NaAuC2 in C2/m / DFT (r2SCAN) / mean atomic volume 18.1 Å³/atom
Ta2Mo2CN3 in Pmm2 / HSE12s / near-Fermi-level density of states (DOS, window half-width ≈ 0.2 eV) 0.321 states/eV per atom
RbCuS in P63/mmc / DFT-LDA / bulk modulus B 53 GPa
CdHg4Se3Te2 in Cm / optB88-vdW / mean atomic volume 32.7 Å³/atom
Hf2Ta3N4 in P-3m1 / OFR2 / formation enthalpy -1.43 eV atom⁻¹
In2Au3Sb5 in R3m, constrained to the In2Ga3Sb5 lattice / DFT (r2SCAN) / near-Fermi-level density of states (DOS, window half-width ≈ 0.2 eV) 0.573 states/eV per atom
CaRu2GeAs in I4mm, +0.5% (100) biaxial strain / DFT (PBEsol) / frequency of the lowest Γ-point optical mode (negative values denote imaginary frequencies) 139.1 cm-1
Sc2PAs in R-3m / LAK / near-Fermi-level density of states (DOS, window half-width ≈ 0.2 eV) 0.098 states/eV per atom